Computed values

With r2SCAN, we obtain for BAs (F-43m, no. 216) (relaxed [111] tensile loading at a fixed hydrostatic pressure of 8 GPa, with the pressurized crystal as the stress and strain reference) a shortest B-As distance (among the unstrained crystal's neighbours, at the highest stress) of 2.05 Å and a longest B-As distance (among the unstrained crystal's neighbours, at the highest stress) of 2.43 Å.